vdW-DF2 gives zinc incorporated on the aluminum sublattice in Al6 Ge5 in R-3c (1/24 substitution) (remark: doubtful: it includes the strain energy of another functional's geometry) a substitution energy of 0.54 eV. r2SCAN+rVV10 predicts that niobium incorporated on the titanium sublattice in Mo2 O6 Ti1 V1 in R3 (1/4 substitution) (remark: doubtful: the cells may differ in a second way, such as a distortion that only some of them made, so their differences needn't come from the stated change) has a substitution energy of 1.13 eV. HSE06 predicts that lutetium incorporated on the barium sublattice in Ba2 La1 O6 Ru1 in P-1 (1/6 substitution) (remark: not the ground state; doubtful: it includes the strain energy of another functional's geometry) has a substitution energy of -0.42 eV. SevenNet-0 (machine-learned potential) gives F substituting for B in AlB2-type ScB2 in P6/mmm (1 in 16) a substitution energy of -0.38 eV. PBEsol gives gold incorporated on the copper sublattice in Cu3 Ge2 Sc3 Si1 in P31m (1/9 substitution) a substitution energy of -0.27 eV. optB88-vdW gives Zn substituting for Pd in LaPdP in P63/mmc (1 in 8) (remark: doubtful: it includes the strain energy of another functional's geometry) a substitution energy of 1.41 eV. PBEsol gives tin incorporated on the aluminum sublattice (site 1 of 5) in Al5 As6 In2 Sb1 in Cm (1/10 substitution) a substitution energy of 1.35 eV. r2SCAN+SOC gives ruthenium incorporated on the titanium sublattice in Nb1 O6 Pb2 Ti1 in P4/mmm (1/4 substitution) (remark: doubtful: it includes the strain energy of another functional's geometry) a substitution energy of 5.22 eV. optPBE-vdW predicts that titanium incorporated on the mercury sublattice in beta-HgS (1/27 substitution) (remark: doubtful: it includes the strain energy of another functional's geometry) has a substitution energy of -2.47 eV. HSE06 predicts that Re substituting for Sb in Cu3SbSe4 in I-42m (1 in 4) (remark: doubtful: the run may have ended in a false, metastable or unconverged electronic or spin state) has a substitution energy of 1.52 eV. mBEEF gives rhenium incorporated on the bismuth sublattice (site 1 of 2) in rhombohedral BaBiO3 (1/6 substitution) (remark: doubtful: it includes the strain energy of another functional's geometry) a substitution energy of -3.22 eV. HSE06 gives platinum incorporated on the silver sublattice in Ag4 Au4 Pd1 in I4/mmm (1/12 substitution) a substitution energy of 0.17 eV. MACE-MPA-0 (machine-learned potential) gives Si substituting for Sb in Mg2RhNiSb2 in C2/c (1 in 8) a substitution energy of -0.05 eV. WC predicts that Se substituting for N (next to 1 Al, 3 Sc and 2 Y) in YSc4AlN6 in Cm (1 in 12) (remark: doubtful: it includes the strain energy of another functional's geometry) has a substitution energy of 3.62 eV. r2SCAN predicts that tin incorporated on the bismuth sublattice in Bi1 La1 Pd6 in P4/mmm (1/4 substitution) has a substitution energy of -1.02 eV. PET-OMat-S (machine-learned potential) predicts that gallium incorporated on the antimony sublattice in Sb1 Y1 Zr1 in I4/mmm (1/10 substitution) has a substitution energy of 1.16 eV.